* orthorhombic MnSnSb2O8 in Cmmm, neutral antisite tin on the antimony sublattice, 24-atom cell: PBEsol+DMFT (remark: not the ground state) max. long-lived d moment (PM state) 4.794 μ_B, max. instantaneous d moment 4.815 μ_B
* Ca4Bi2O in I4/mmm, Cl substituting for O, 1 in 5: r2SCAN+D3(BJ)-ATM substitution energy 3.63 eV
* orthorhombic Au2Ag7InSn2 in Amm2, neutral vacant silver site (next to 8 Ag and 4 Au), 36-atom cell: HSE06 (remark: doubtful) DOS near EF (about ±0.4 eV) 0.265 states/eV per atom
* rhombohedral MgHfAs2 (11-20) in R3m, 9.5 Å film: PBEsol DOS near EF (about ±0.2 eV) 0.239 states/eV per atom